Calculated properties

NbRhAu (space group No. 107) was studied in r2SCAN+SOC, where its near-Fermi-level density of states (DOS, window half-width ≈ 0.4 eV) equals 0.564 states/eV per atom.
A neutral Zn-on-Pd antisite (site 2 of 4) in Ta2Pd9Zn (space group P4/mmm) (24-atom cell) was studied in r2SCAN+SOC, where its near-Fermi-level density of states (DOS, window half-width ≈ 0.4 eV) equals 0.507 states/eV per atom.